Simulation summary

Calculations on the rutile IrO2 (001) surface (film 8.0 angstroms in thickness) with SevenNet-0 (machine-learned potential) yield a surface energy γ of 1.65 J/m². Calculations on the Hf2TiC3 (10-10) surface (P-3m1, No. 164) (film 8.3 angstroms in thickness) with PET-OMAD-S (machine-learned potential) yield a surface energy γ of 3.81 J/m². Calculations on the orthorhombic LiInSe2 (010) surface (film 4.3 angstroms in thickness) with PBE+D3 (remark: doubtful: it includes the strain energy of another functional's geometry) yield a surface energy γ of 0.46 J/m². With rigid-ion Morse (force field), we obtain for the Mg5ZnO6 (010) surface (Cmmm, No. 65) (film 6.3 angstroms in thickness) a surface energy γ of 1.10 J/m². Calculations on the (010) surface of LiMg2Sn (Cm) (5.0 Å film) with MACE-MPA-0 (machine-learned potential) yield a surface energy γ of 0.56 J/m². Calculations on the (11-20) surface of Pb5Se4Te (R-3m) (4.4 Å film) with PET-OMat-S (machine-learned potential) yield a surface energy γ of 0.17 J/m². Calculations on the CoPtAl2 (110) surface (P4/mmm, No. 123) (film 4.2 angstroms in thickness) with PET-OMat-S (machine-learned potential) yield a surface energy γ of 1.48 J/m². Calculations on the VWSi4 (110) surface (C2/m, No. 12) (film 11.7 angstroms in thickness) with r²SCAN yield a surface energy γ of 2.35 J/m². Calculations on the NaMnH4 (010) surface (Cmmm, No. 65) (film 13.5 angstroms in thickness) with PET-OMat-S (machine-learned potential) yield a surface energy γ of 0.09 J/m². Calculations on the (110) surface of B2 MgLa (Pm-3m) (16.8 Å film) with PBE yield a surface energy γ of 0.80 J/m². Calculations on the L11 NiCu (10-10) surface (film 4.3 angstroms in thickness) with PET-OMat-S (machine-learned potential) yield a surface energy γ of 2.05 J/m². With MACE-MPA-0 (machine-learned potential), we obtain for the (100) surface of FeCoNi (C2/m) (5.9 Å film) a surface energy γ of 1.89 J/m². Calculations on the C49 HfSi2 (001) surface (Cmcm, No. 63) (film 3.6 angstroms in thickness) with MACE-MPA-0 (machine-learned potential) yield a surface energy γ of 1.64 J/m². Calculations on the ordered Zr0.5Ti0.5Si (100) surface (Pmn21, No. 31) (film 5.6 angstroms in thickness) with rev-vdW-DF2 (remark: doubtful: it includes the strain energy of another functional's geometry) yield a surface energy γ of 2.05 J/m². With PBEsol, we obtain for the Ge3C (100) surface (P-4m2, No. 115) (film 12.7 angstroms in thickness) a surface energy γ of 0.73 J/m². With MACE-MPA-0 (machine-learned potential), we obtain for the AlCu (11-20) surface (R-3m, No. 166) (film 5.5 angstroms in thickness) a surface energy γ of 1.07 J/m². With PET-MAD-S 1.6 (machine-learned potential), we obtain for the tetragonal WO3 (100) surface (P4/ncc, No. 130) (film 13.2 angstroms in thickness) a surface energy γ of 0.89 J/m². With PBEsol, we obtain for the ordered Sn0.5Si0.5O2 (100) surface (Pmn21, No. 31) (film 8.9 angstroms in thickness) a surface energy γ of 1.38 J/m². Calculations on the MgZr2O5 (001) surface (Cmcm, No. 63) (film 5.2 angstroms in thickness) with SevenNet-0+D3(BJ) (machine-learned potential) yield a surface energy γ of 1.71 J/m². With PBEsol, we obtain for the Si2P2S (010) surface (Cmc21, No. 36) (film 9.4 angstroms in thickness) a surface energy γ of 0.74 J/m². Calculations on the (11-20) surface of CdZnS2 (R3m) (6.0 Å film) with MACE-MPA-0 (machine-learned potential) yield a surface energy γ of 0.37 J/m². Calculations on the Hf3ZrCN (010) surface (Amm2, No. 38) (film 3.8 angstroms in thickness) with r²SCAN (remark: doubtful: it includes the strain energy of another functional's geometry) yield a surface energy γ of 2.29 J/m². With LDA, we obtain for the (110) surface of MgV2O6 (C2/m) (12.7 Å film) a surface energy γ of 0.89 J/m². With PBE, we obtain for the NaMnP (100) surface (P4/nmm, No. 129) (film 7.5 angstroms in thickness) a surface energy γ of 0.95 J/m².